Computed values

At the r2SCAN level, In on Zr's site in amorphous Zr41Si11N48 (mean over sites) (remark: a learned potential made the glass) shows a QB(In) of 1.40 e, an In Bader volume of 14.8 Å3, an on-site magnetic moment of In of 0 μB and a separation of the indium atom from its closest neighbor of 2.16 angstrom.

At the r2SCAN level, the Va_As-S_As complex in CuAu-I ordered InGaAs2 (net charge 0 e, In/Ga ordering on alternate (001) planes, unlike the near-random real alloy) shows a Bader effective charge of an individual In atom at a distance of 1.1 Å from the defect center of 0.41 e, a mean Bader charge per atom for 2 As atoms lying 2.9 Å from the defect center of -0.67 e, a Bader effective charge of an individual In atom at a distance of 2.9 Å from the defect center of 0.49 e, a q_Bader(Ga) for one atom at 3.8 Å from the defect center (3rd highest in value of 3 site types there) of 0.42 e, a Bader charge of one Ga atom 3.8 Å from the defect center (2nd highest of 3 distinct values at that distance) of 0.58 e and a QTAIM charge on one Ga atom 3.8 Å away from the defect center (highest of the 3 different values there) of 0.78 e.

According to r²SCAN on r²SCAN+rVV10 geometries, a surface In atom (bonded to 5 O; 3.8 Å below the adsorbate-free surface's top heavy atom) beside the adsorbed product of the step O-H* + O-AlCl2* → (O)2AlCl* + HCl (earlier: AlCl3 monomer binds at O-H and loses Cl as HCl) on amorphous InGaZnO4 bearing 6.9 OH groups per square nanometer (coverage = 0.86/nm2) (remark: one small patch, and a learned potential made the glass; the surface is metastable, as it has a lower form; the product may have lower forms) has a ground-state Bader charge of In of 1.90 e and a Bader charge of In with the core hole (hole charge included) of 2.30 e.

At the r2SCAN level, indium interstitial in amorphous Ni50Ta50 (largest interstitial voids as initial sites, relaxed, arithmetic mean over sites) (remark: a learned potential made the glass) shows a q_Bader(In) at the lowest-barrier saddle point of -0.14 e, an atoms-in-molecules (AIM) volume of In at the saddle of the easiest diffusion jump of 17.7 Å3, a μ(In) at the saddle point, lowest-barrier hop of 0 μB and a distance between In and the closest neighboring atom at the saddle point of the lowest-barrier jump of 2.44 angstrom.

At the r²SCAN on r²SCAN+rVV10 geometries level, an In atom (in CH3In; bonded to C, and to 4 O of the surface) of the adsorbed product of the step O-H* + O-InMe2* → (O)2InMe* + CH4 (earlier: InMe3 binds at O-H and loses Me as CH4) on hydroxylated rutile SnO2(110), with 4.7 terminal OH and 4.7 bridging OH per nm² (coverage 0.78 per nm²) (remark: the product may have lower forms) shows a ground-state Bader charge of In of 1.71 e, a Bader charge of In with the core hole (hole charge included) of 2.12 e and a ΔN_Bader of the adsorbate (core-hole state minus ground state, overestimates charge transfer) of 0.38.

At the r2SCAN level, an In-atom interstitial in amorphous SiCN:H film material with hydrogen concentration of 21 at.% (charge +3 e, most stable site in each amorphous cell, cell-averaged) (remark: the glass is a bond-switching model; the guest binds to a flaw of the glass in some cells) shows a QB(In) of 1.12 e and a net spin moment of 0.0 μB.

At the r²SCAN on r²SCAN+rVV10 geometries level, a surface In atom (bonded to 5 O, and to N of the adsorbate; 1.1 Å below the adsorbate-free surface's top heavy atom; one of 2 alike) beside the adsorbed product of the step O-H* + Ti(NMe2)4 → O-Ti(NMe2)3* + HNMe2 on hydroxyl-terminated bixbyite In2O3(111) with 3.4 bridging OH groups per square nanometer (coverage = 0.56/nm2) (remark: the product may have lower forms) shows a ground-state Bader charge of In of 1.89 e, a Bader charge of In with the core hole (hole charge included) of 2.30 e and a CLS_max − CLS_min for In 3d5/2 over like atoms (initial state) of 0.09 eV.

At the r2SCAN level, an In_Si center in TiSi2 (titanium disilicide) (space group Cmcm, orthorhombic) (lowest-energy inequivalent site) shows a net Bader charge of indium of -0.05 e, an atomic magnetic moment of indium of 0 μB, an Ω_rel of 10.1 Å3, a d_min(In-Si) of 2.61 angstrom and a d_min(In-Ti) of 2.76 angstrom.